DFT results

[r2SCAN on HSE06 geometries] 2H-AlN, Al-site Ni, charge 0, spin 3/2, about C3v symmetry, nucleus: Al with 4 N at 1.89 to 1.90 Å, 3.07 Å from the atom with the most spin, mean of 3 alike: quadrupole coupling eQVzz/h of ²⁷Al = 1.79 MHz, net spin on the atom (in its Voronoi cell) = 0.006 electrons